Computed values

1. Ta<sub>4</sub>N<sub>5</sub> in I4/m, solute Li atoms, rich limits set by the pure elements or spontaneous vacancies, ignoring other compounds: PBEsol on r²SCAN geometries (remark: not checked against measurements; this route is in doubt) equilibrium activation energy of diffusion as an interstitial, from its most stable site (Ta-rich) 5.77 eV, equilibrium activation energy of diffusion as an interstitial, from its most stable site (N-rich) 6.58 eV
2. a Ga dangling bond (backed by three As) near the interface of Al2O3 on In0.5Ga0.5As(110), 1.2 Å into the In0.5Ga0.5As from interface 1, the upper (110) face of In0.5Ga0.5As against Al2O3, total charge +1, reaction: Ga-H + H in a bond of the channel → bare Ga + H2: HSE06 + transition-state theory with a kT/h prefactor (remark: one path at one site in one model; the bonds that change differ from those named; the reactants have a lower arrangement; not checked against measurements) log10 of the zero-point-corrected forward rate per second (at 125 °C) 4.3, log10 of the zero-point-corrected forward rate per second (at 400 °C) 8.0
3. PtAl2 in Fm-3m, Mn on Pt's site: r²SCAN (remark: not checked against measurements) solution energy (against bulk Mn and bulk Pt) 3.43 eV
4. GaF3(01-12) at its sixfold site, reaction Ga* + 3 F* + 3 HCOOH(g) → Ga vacancy + Ga(HCOO)3(g) + 3 HF(g) at a top Ga atom (originally bonded to 6 F), 2.01 nm² cell: ωB97M-V//r²SCAN+rVV10 (remark: r2SCAN+rVV10 missed its lab check on which materials etch) overall reaction energy per atom removed 3.74 eV
5. rock-salt lead monoselenide, Zr-on-Pb substitution (ZrPb), in the growth that favours it most, with chemical potentials relative to the elements of -2.05 eV for Zr and 0 eV for Pb: r²SCAN+rVV10 with HSE06 band edges (remark: not checked against measurements) formation energy with Fermi level at valence band top (charge +2) -1.01 eV, formation energy with Fermi level in mid gap -0.29 eV
6. cubic boron monoarsenide, Ni-on-B substitution (NiB), net spin 3 μB at charge 0 and 2 μB at charge -1: HISS (remark: such values missed their lab check) vertical emission energy if radiative (electron capture at charge 0) 1.41 eV, vertical photoionization energy (electron release from charge -1) 1.73 eV, vertical emission energy if radiative (hole capture at charge -1) 0.42 eV, vertical photoionization energy (hole release from charge 0) 0.74 eV
7. Mn diffusion in bulk fcc Ir: RPBE (remark: the same calculation in r2SCAN missed its lab check) migration barrier of the pair of substitutional Mn and a vacancy on Ir sites 2.42 eV
8. SiHCl<sub>3</sub>* → SiCl<sub>3</sub>* + H* over Si-terminated CoSi<sub>2</sub>(111) in the presence of 1.8 PF<sub>3</sub> per nm², 1.12 nm² cell: optB88-vdW//rev-vdW-DF2 (remark: the same calculation in rev-vdW-DF2 missed its lab check on clean surfaces' barriers; DFT didn't follow the whole path) activation barrier from the adsorbed reactant 0.76 eV, energy of the transition state relative to the gas-phase reactant 0.12 eV, energy of the transition state less that on the clean surface, both relative to the gas -0.08 eV
9. transition state of the gas-phase oxidative addition Ru(dmbd)(CO)2 + HF → RuH(dmbd)F(CO)2, singlet path; dmbd: 2,3-dimethylbutadiene: ωB97X-D3(BJ) magnitude of the imaginary frequency 1077 cm-1, total Hirshfeld charge on the first reactant's atoms 0.27 e
10. amorphous InGaO_x (In/Ga = 1/2), In atom (bonded to 6 O; 3.50 Å from the defect) at interstitial H (charge -1; as H on metal; nearest metals Ga at 1.6 Å, In at 2.5 Å, Ga at 2.7 Å, Ga at 2.8 Å and In at 3.5 Å): LAK on r²SCAN geometries (remark: such values missed their lab check, which had only other elements; a learned potential made the glass; usually not the lowest form at this charge; includes a lasting rearrangement of the glass) quadrupole coupling C_Q of ¹¹⁵In -130 MHz
11. (111) surface of germanium with every outermost atom terminated by a single hydrogen atom, etch step (*Ge)GeH(OH)2 + H2O(g) → *GeH + GeH(OH)3(g) (H2O breaking the last Ge-Ge back bond), 1.25 nm² cell: r²SCAN+rVV10 change in the cell's outward dipole (at the transition state, from the surface before the step) 0.49 e Å, Hirshfeld charge of the reacting O atom (at the transition state) -0.15 e, Hirshfeld charge of the reacting H atom (at the transition state) 0.10 e, change in the cell's outward dipole (after the step, with any gaseous product gone, from the surface before the step) 0.03 e Å
12. Ge_Ga defect near the interface of Si<sub>3</sub>N<sub>4</sub> with the polar faces of GaN, 3.2 Å into the GaN from interface 1, the Ga face, (0001), of GaN against Si3N4: HSE (remark: one site in one model; shallow levels aren't counted) stable charge across the gap of GaN 1 e